Computed values

Crystal, Symmetry, System, Method, Remark, Substitution energy [eV]
tetragonal yttrium disilicide, -, "yttrium-site hafnium, site fraction 1/10", GGA-PBEsol, -, 1.4
Pb3Sn2HgTe6, Pm, "P substituting for Te (next to 5 Pb and 1 Sn), 1 in 12", LDA, doubtful: it includes the strain energy of another functional's geometry, 1.1
K2N2F, "P-1, No. 2", "nitrogen-site phosphorus, site fraction 1/14", PET-MAD-S 1.6 (machine-learned potential), -, 0.6
MgCd2Zn4S7, "Cm, No. 8", "sulfur-site arsenic (site 6 of 7), site fraction 1/14", HSE, -, 2.9
ScNbPd6, P4/mmm, "Ni substituting for Pd (next to 4 Nb and 8 Pd), 1 in 24", GGA-PBEsol, -, 0.3
Ag3AsS4, Pmn21, "Te substituting for S (site 1 of 3), 1 in 16", r²SCAN+D4, -, 0.7
Zr2Zn3Al3, "Pmmm, No. 47", "zirconium-site scandium, site fraction 1/8", GGA-PBEsol, doubtful, 0.2
Sn7Si9, "Pmm2, No. 25", "tin-site bismuth (site 6 of 7), site fraction 1/14", vdW-DF3-opt1, doubtful: it includes the strain energy of another functional's geometry, 0.9
CaYPt2, "Fm-3m, No. 225", "platinum-site iridium, site fraction 1/16", r²SCAN+SOC, -, 1.2
MoAl4, "Cm, No. 8", "aluminum-site gallium (site 6 of 7), site fraction 1/24", MACE-MPA-0 (machine-learned potential), -, 0.1
Nb4AsP3, "Pm, No. 6", "arsenic-site germanium (site 2 of 2), site fraction 1/4", r²SCAN+rVV10, -, 1.2
CuFeSb, "R-3m, No. 166", "copper-site lithium (6-fold site), site fraction 1/8", PET-OMat-S (machine-learned potential), -, -0.3
CoTe (cobalt monotelluride), "P4/nmm, No. 129", "tellurium-site bromine, site fraction 1/16", r²SCAN+rVV10+SOC, doubtful: it includes the strain energy of another functional's geometry, 0.4
Zr3Al2O, "P4132, No. 213", "oxygen-site sulfur, site fraction 1/4", r²SCAN, doubtful, 2.5
HfZrSi2, "Amm2, No. 38", "silicon-site arsenic (next to 4 Hf, 2 Si and 3 Zr), site fraction 1/12", GGA-PBEsol, -, 0.5
Ga6P2AsSb3, "P3m1, No. 156", "antimony-site germanium (site 2 of 3), site fraction 1/9", r²SCAN, doubtful, 0.3